* Ca2LaTaO6 (I4/m, #87): DFT (PBE) energy of formation -3.01 eV/atom